Simulation summary

rev-vdW-DF2 run on orthorhombic ordered Sn0.4Si0.1Ge0.5 (Imm2), under biaxial strain of +1.5% in the (001) plane finished: calculated band gap = 0.0 eV